Formula; System; Method; Remark; Result
dissociation of adsorbed CH3CH into adsorbed CH3 and CH on Si/Ti-terminated C54-TiSi2(131) (axis setting a < b < c); -; harmonic transition-state theory on r2SCAN+rVV10//rev-vdW-DF2; the same calculation in rev-vdW-DF2 missed its lab check on barriers; "log10 of the forward rate constant in s⁻¹ (200 °C) -0.9; log10 of the forward rate constant in s⁻¹ (300 °C) 1.6; log10 of the forward rate constant in s⁻¹ (400 °C) 3.4; log10 of the backward rate constant in s⁻¹ (300 °C, per site at unit coverages) 1.0"
CH3NCH* → CH3N* + CH* on aluminum-terminated D0₂₃-phase ZrAl3(110); -; harmonic transition-state theory on r2SCAN+rVV10//rev-vdW-DF2; the same calculation in rev-vdW-DF2 missed its lab check on barriers; "log10 of the forward rate constant in s⁻¹ (200 °C) 3.6; log10 of the forward rate constant in s⁻¹ (300 °C) 5.2; log10 of the forward rate constant in s⁻¹ (400 °C) 6.3; log10 of the backward rate constant in s⁻¹ (300 °C, per site at unit coverages) -2.8"
the reaction MoH2Cp2* → MoH2(Cp)* + (Cp)* on Mo(110) precovered with 11.4 O per nm²; 1.75 nm² cell; harmonic transition-state theory on RPBE//rev-vdW-DF2; "an adsorbate's ring lies on the surface, and has nearly left its metal; the layer has a lower arrangement that the search missed; the barrier may be far too high, as the path may not begin at the reactant's lowest pose; the saddle has no imaginary mode on a rigid slab; the layer rearranges into a higher form than its reference, and a lower one may exist; may be too fast, as any rise to the separated fragments isn't counted; the reactant is unbound in this method, so this means little"; "log10 of the forward rate constant in s⁻¹ (200 °C) 3.3; log10 of the forward rate constant in s⁻¹ (300 °C) 4.9; log10 of the forward rate constant in s⁻¹ (400 °C) 6.0"
reaction Co(CO)3(NO)* → Co(CO)3* + NO* on Al/Co-terminated CoAl(110) precovered with 4.4 CO per nm²; 0.91 nm² cell; harmonic transition-state theory on rev-vdW-DF2; "this method missed its lab check on clean surfaces' barriers; the saddle has no imaginary mode on a rigid slab; may be too fast, as any rise to the separated fragments isn't counted"; "log10 of the forward rate constant in s⁻¹ (200 °C) 9.7; log10 of the forward rate constant in s⁻¹ (300 °C) 10.2; log10 of the forward rate constant in s⁻¹ (400 °C) 10.6; log10 of the reaction probability per collision from the gas (300 °C, if the layer doesn't block it) 0.0"
reaction Al(EtCp)Cl* → AlCl* + (EtCp)* on Al-terminated NiAl(100); -; harmonic transition-state theory on rev-vdW-DF2; "this method missed its lab check on barriers; an adsorbate's ring lies on the surface, and has nearly left its metal; the barrier may be far too high, as the path may not begin at the reactant's lowest pose; no saddle, as the path falls straight to the products"; "log10 of the forward rate constant in s⁻¹ (200 °C) 8.2; log10 of the forward rate constant in s⁻¹ (300 °C) 9.4; log10 of the forward rate constant in s⁻¹ (400 °C) 10.2"
surface reaction SiH3Cl* → SiH2Cl* + H* on CsCl-type RuSi (110), Ru/Si-terminated, carrying 14.4 Si per nm² beforehand; 0.97 nm² cell; harmonic transition-state theory on r2SCAN+rVV10//rev-vdW-DF2; the same calculation in rev-vdW-DF2 missed its lab check on clean surfaces' barriers; "log10 of the forward rate constant in s⁻¹ (200 °C) 4.3; log10 of the forward rate constant in s⁻¹ (300 °C) 5.5; log10 of the forward rate constant in s⁻¹ (400 °C) 6.4; log10 of the reaction probability per collision from the gas (300 °C) -7.0"
cleavage of HCOOH* into HCOO* and H* on the (111) face of rhodium predosed with 2.5 Me-amd per square nanometre; 1.57 nm² cell, Me-amd: N,N'-dimethylacetamidinate; harmonic transition-state theory on RPBE//rev-vdW-DF2; -; "log10 of the forward rate constant in s⁻¹ (200 °C) 5.4; log10 of the forward rate constant in s⁻¹ (300 °C) 6.6; log10 of the forward rate constant in s⁻¹ (400 °C) 7.4; log10 of the backward rate constant in s⁻¹ (300 °C, per site at unit coverages) 7.1"
SiH4* → SiH3* + H* on Co/Si-terminated CoSi(100) with 1.9 EtCp/nm² preadsorbed; 1.56 nm² cell; harmonic transition-state theory on r2SCAN+rVV10//rev-vdW-DF2; "the same calculation in rev-vdW-DF2 missed its lab check on clean surfaces' barriers; it may split as it lands; the saddle has no imaginary mode on a rigid slab; the saddle is mainly another motion than the bond's breaking; the slab's lower magnetic state isn't used"; "log10 of the forward rate constant in s⁻¹ (200 °C) 11.1; log10 of the forward rate constant in s⁻¹ (300 °C) 11.2; log10 of the forward rate constant in s⁻¹ (400 °C) 11.3"